{"compound": "ScAlO₃ perovskite", "system": "(0 0 1)-oriented surface, slab thickness = 9.9 Å", "method": "HSE06", "calculated smallest direct gap [eV]": 5.155}
{"compound": "trigonal ZrMoSe₂Te₂", "space_group": "No. 156", "system": "Bi at the Se position (BiSe) (next to 3 Zr), 1-in-8 replacement", "method": "rev-vdW-DF2", "substitution energy [eV]": 2.28}